DFT results

According to HSE06 on r2SCAN+rVV10 geometries, substitutional Al_Hf defect at the (100) 180° domain wall of Pca2_1 HfO2 (with the tetragonal pattern reversed and the polar layers in register, charge -1, defect at (0, 0, 0) of the non-polar parent's cell, one defect per 51 Å² of wall) (remark: not checked against measurements; uncorrected for its images' field, which can attract the wall) has a size of its energy difference between the two domains of 0.007 eV.
According to r2SCAN-D4//PBE0-D3(BJ), the gas-phase reaction Al(CH2CHCH2)(N(CH3)2)2 → AlH(CH2CHCH2)(N(CH3)2) + CH3NCH2 (remark: not checked against measurements) has a reaction enthalpy at 298 K of 168.0 kJ/mol.
At the transition-state theory on rev-vdW-DF2//r2SCAN+rVV10 (no better than guessing on published processes) level, the initial uptake of methoxo(methyl)bis(methylcyclopentadienyl)hafnium after the inhibitor 3-hexyne (100 Pa; a layer with a one-molecule gap in each cell wherever it stays) on bare W(110) vs. a-SiO2 (4.1 OH/nm²) (precursor supplied at 10 Pa) (remark: this method missed its lab check on sticking probabilities; first steps on ideal surfaces, not a film's selectivity; one patch of a glass that a learned potential made; the reference surface relaxed to a lower form; the slab has a lower form; this approach missed its lab check on selectivity; uptake on W(110) is rough) shows a log10 of the uptake rate on W(110) over that on SiO2 (150 °C) of -10.0, a log10 of the uptake rate on W(110) over that on SiO2 (250 °C) of -8.8 and a log10 of the uptake rate on W(110) over that on SiO2 (350 °C) of -7.5.
According to r2SCAN on r2SCAN+rVV10 geometries, intact adsorbed CH2 on bare (111)-oriented rhodium surface (adsorbed at a surface density of 1.01 × 10¹⁴ per cm²) (remark: at best metastable, as a reacted form is lower) has a work function with the adsorbate of 4.89 eV.